CaRuAs (P6̄m2, No. 187) / MS2 (remark: doubtful: it includes the strain energy of another functional's geometry) / ΔE_f: -0.41 eV per atom
Mg₂CrSO₈ (Amm2, No. 38) / evGW0@r2SCAN / computed electronic band gap: 5.87 eV
Nb₂TaMo₃ (P2/m, No. 10) / r²SCAN / ⟨d_NN⟩ (Nb site, 14-fold coordination): 2.973 Å
calcite CaCO3 (R-3c), +0.75% biaxial strain in the (10-10) plane / r²SCAN / lattice constant a: 5.004 Å / lattice constant c: 17.09 Å / crystallographic density D_x: 2.672 g/cc / ⟨d_NN⟩: 1.507 Å / shortest bond length from Ca to its first coordination sphere: 2.366 Å / distance from calcium to the furthest atom in its first coordination sphere: 2.374 Å [experiment: unstrained CaCO3 (calcite, R-3c): a = 4.99, c = 17.06 Å; unstrained CaCO3 (trigonal (marble), R-3c): density = 2.71 g/cm³]
Ti₄SiO (P2/m, No. 10) / r²SCAN / ΔE_f: -1.03 eV per atom
GeBi₄Te₇ (P3̄m1, No. 164), -2% biaxial strain in the (0001) plane / M06 / computed electronic band gap: 1.76 eV [experiment: unstrained GeBi4Te7 (P-3m1): band gap = 0.22 eV (0 K)]
Y₂Ti₂SiGe (Imma, No. 74) / vdW-DF3-opt1 / ΔE_f: -0.73 eV per atom
ScIrAg₆ (Fm3̄m, No. 225) / vdW-DF-C09 (remark: doubtful: it includes the strain energy of another functional's geometry) / ΔE_f: 0.12 eV per atom
CsKH₂Br₄ (I422, No. 97) / r2SCAN+SOC / ΔE_f: -1.25 eV per atom
BaPt₂Al₂ (I4/mmm, No. 139), on the lattice of BaPt2Zn2 / LDA / density of states N(E) averaged over approximately E_F ± 0.2 eV: 0.533 states/eV per atom
HfTiCu (I4mm, No. 107) / PBEsol / room-temperature resistivity: 28.8 micro-ohm cm
Ti₂NiPt (P4mm, No. 99) / r²SCAN / lowest q = 0 optical phonon frequency ν_opt (minus sign if imaginary): 111.0 cm-1
1T-TaSe₂ / HSE06+D3(BJ) (remark: without LO-TO splitting) / ω_max(Γ): 289 cm-1
CdSnAsSb (I2₁2₁2₁, No. 24) / r²SCAN / ΔE_f: -0.12 eV per atom
MgY₃C (Pm3̄m, No. 221) / r²SCAN (remark: doubtful) / room-temperature resistivity: 226.1 micro-ohm cm
ordered InAs₀.₈Sb₀.₂ (R3m, No. 160) / MGGAC / orientationally averaged effective hole mass (harmonic average): 0.172 mₑ